First-principles data

Task: estimate the r2SCAN+rVV10 result for a Si adatom on Ir(100).
Answer: shortest distance to an Ir atom at the transition state of the lowest-barrier hop 2.31 Å, vertical distance above the clean surface's outermost atom at the saddle of the minimum-barrier hop 1.90 Å, net Bader charge at the saddle point of the lowest-energy hopping path 1.04 e and abs(μ_spin) on the adatom (Hirshfeld, easiest-hop saddle) 0.00 μ_B